DFT results

Ti at the Hf position paired with N at the O position in ferroelectric orthorhombic HfO2 (charge 0, spin 1/2, on the O site with 3 Hf at a mean 2.10 Å, about C1 symmetry, nucleus: Hf with 6 O at 2.02 to 2.26 Å and 1 N at 2.26 Å, 2.26 Å from the atom with the most spin) was studied in r2SCAN on HSE06 geometries (remark: hardly checked against measurements for such a metal; this charge is never the stable one; the electron may be partly the host's own; the isotropic part lacks core polarization), where its A_iso(¹⁷⁷Hf) equals -16.5 MHz and its ¹⁷⁷Hf dipolar HFC A_dip (A∥ = A_iso + 2A_dip) equals -0.55 MHz.